DFT results

Formula, Space group, Case, Method, Remark, Result
rhombohedral Ga4IrRu2Sr, "R-3m, No. 166", "manganese substitutional on iridium (Mn_Ir), sublattice concentration 1/4", r²SCAN, -, average DOS within approximately ±0.4 eV of the Fermi level 0.482 states/eV per atom; spin polarization around the Fermi energy -4.55 %; highest spin magnetic moment among all atomic sites 3.685 Bohr magnetons
monoclinic Ga3Nb2Ti, "P2/m, No. 10", -, r²SCAN+SOC, -, average DOS within approximately ±0.4 eV of the Fermi level 0.447 states/eV per atom
rhombohedral In3RuBa, "R-3m, No. 166", "silver substitutional on ruthenium (Ag_Ru), sublattice concentration 1/7", GGA-PBEsol, -, average DOS within approximately ±0.4 eV of the Fermi level 0.509 states/eV per atom
orthorhombic Zn3La2Ge, "Pmm2, No. 25", "cadmium substitutional on zinc (Cd_Zn) (next to 2 Ge and 1 Zn), sublattice concentration 1/12", GGA-PBEsol, -, average DOS within approximately ±0.4 eV of the Fermi level 0.830 states/eV per atom
monoclinic TaZrHfSi6, "P2, No. 3", "neutral vacancy on the zirconium sublattice (V_Zr), 36 atoms per supercell", r²SCAN, -, average DOS within approximately ±0.4 eV of the Fermi level 0.315 states/eV per atom
tetragonal Ag2Pd9Mo, "P4/mmm, No. 123", "magnesium substitutional on silver (Mg_Ag), sublattice concentration 1/4", r²SCAN+SOC, -, average DOS within approximately ±0.4 eV of the Fermi level 0.882 states/eV per atom
trigonal Mn6CN2, "P-31m, No. 162", "chlorine substitutional on nitrogen (Cl_N), sublattice concentration 1/6", DFT-LDA, -, average DOS within approximately ±0.4 eV of the Fermi level 0.930 states/eV per atom; spin polarization around the Fermi energy 15.80 %; net μ_spin per cell 39.31 Bohr magnetons; highest spin magnetic moment among all atomic sites 2.423 Bohr magnetons
trigonal TaSnTiSe6, "P3m1, No. 156", "lead substitutional on tin (Pb_Sn), sublattice concentration 1/4", rVV10, -, average DOS within approximately ±0.4 eV of the Fermi level 0.452 states/eV per atom
Pd3NiSn6, P21/c, "neutral Sn interstitial, 40-atom cell", r²SCAN, -, average DOS within approximately ±0.4 eV of the Fermi level 0.376 states/eV per atom
PdBiSe, P3m1, "neutral Se vacancy, 27-atom cell", r²SCAN+SOC, -, average DOS within approximately ±0.4 eV of the Fermi level 0.432 states/eV per atom
MgSc2CSb, P2/m, "Cl substituting for C, 1 in 6", HSE, -, average DOS within approximately ±0.4 eV of the Fermi level 0.447 states/eV per atom
Cr3Si-type PtNb3, -, "nickel substitutional on platinum (Ni_Pt), doped with 12.5% nickel", HSE, "doubtful: the average over energy may be far from the value at the Fermi level itself, and can even change the other way", average DOS within approximately ±0.4 eV of the Fermi level 0.839 states/eV per atom
YNi2Ga, P63/mmc, "neutral C interstitial, 32-atom cell", OFR2, -, average DOS within approximately ±0.4 eV of the Fermi level 0.609 states/eV per atom
Mg3Si2, P4/mbm, "neutral Mg interstitial, 40-atom cell", rev-vdW-DF2, -, average DOS within approximately ±0.4 eV of the Fermi level 0.278 states/eV per atom
orthorhombic La5Si3O, "Fmmm, No. 69", "gallium substitutional on silicon (Ga_Si) (9-fold site), sublattice concentration 1/12", GGA-PBEsol, -, average DOS within approximately ±0.4 eV of the Fermi level 0.845 states/eV per atom
tetragonal Ga2Fe4Mn2C, "P4/mmm, No. 123", -, DFT-LDA, -, average DOS within approximately ±0.4 eV of the Fermi level 0.826 states/eV per atom; spin polarization around the Fermi energy -36.82 %; highest spin magnetic moment among all atomic sites 2.144 Bohr magnetons
Ba3CaGa3, P63/mmc, -, HSE, -, average DOS within approximately ±0.4 eV of the Fermi level 0.483 states/eV per atom
trigonal TaSi4C5, "P3m1, No. 156", "gallium substitutional on tantalum (Ga_Ta), sublattice concentration 1/4", r²SCAN, -, average DOS within approximately ±0.4 eV of the Fermi level 0.075 states/eV per atom
hexagonal Sn2PtIrMg4, "P-6m2, No. 187", -, HISS, -, average DOS within approximately ±0.4 eV of the Fermi level 0.163 states/eV per atom
hexagonal Fe3Mn3Ge2, "P-6m2, No. 187", "neutral manganese-on-iron antisite defect (Mn_Fe), 24 atoms per supercell", GGA-PBEsol, -, average DOS within approximately ±0.4 eV of the Fermi level 0.991 states/eV per atom; spin polarization around the Fermi energy 6.97 %; net μ_spin per cell 28.54 Bohr magnetons; highest spin magnetic moment among all atomic sites 1.684 Bohr magnetons
tetragonal Al3Cr4, "I4/mmm, No. 139", -, SCAN+rVV10, doubtful, average DOS within approximately ±0.4 eV of the Fermi level 0.329 states/eV per atom; spin polarization around the Fermi energy 35.38 %; highest spin magnetic moment among all atomic sites 2.009 Bohr magnetons
tetragonal AlRh6V, "P4/mmm, No. 123", "gold substitutional on rhodium (Au_Rh) (site 2 of 2), sublattice concentration 1/24", HSE, -, average DOS within approximately ±0.4 eV of the Fermi level 0.473 states/eV per atom
1T-TiSe2, -, "cadmium substitutional on titanium (Cd_Ti), sublattice concentration 1/9", HSE06+D3(BJ), -, average DOS within approximately ±0.4 eV of the Fermi level 0.215 states/eV per atom
tetragonal Cu3YSr2O6, "P4/mmm, No. 123", -, r²SCAN+D3(BJ)-ATM, -, average DOS within approximately ±0.4 eV of the Fermi level 0.175 states/eV per atom